Calculated properties

DFT (PBE) run on monoclinic TlTaCl6 (C2/c) finished: average volume per atom = 33.8 Å³/atom
an independent-particle absorption spectrum (r²SCAN+rVV10, shifted to HSE06's gap) run on orthorhombic lead(II) hydroxide (Pna21), gap: HSE06, wavelength: 589, thickness: 500 finished: calculated optical absorption edge minus bandgap = 0.03 eV, polarization anisotropy of the absorption onset = 0.08 eV, absorption coefficient at 589 nm = 0.00 per μm, theoretical maximum solar cell efficiency for a film 500 nm thick = 0.0 %, refractive index at 589 nm = 2.04, Δn at 589 nm = 0.025 [experiment: Pb(OH)2 (orthorhombic, Pca21): refractive index 2.229 (at 589 nm)]
r²SCAN+U run on orthorhombic MnFeF5 (C2221) finished: magnetic moment = 0.00 Bohr magnetons per atom
HSEsol run on wurtzite aluminum arsenide finished: calculated band gap = 2.33 eV [experiment: AlAs (phase not stated): band gap 2.24 eV (4 K)]
r2SCAN meta-GGA run on orthorhombic Mn3PtB2 (Amm2) finished: magnetic moment = 0.00 Bohr magnetons per atom
r²SCAN+U run on cubic Li2TiF4 (Fd-3m) finished: average volume per atom = 11.1 Å³/atom
r2SCAN meta-GGA run on BaNiTiSeS2 (Cmcm) finished: magnetic moment = 0.02 Bohr magnetons per atom
r²SCAN+rVV10 run on triclinic Hg4O2BrF (P-1) finished: average volume per atom = 20.0 Å³/atom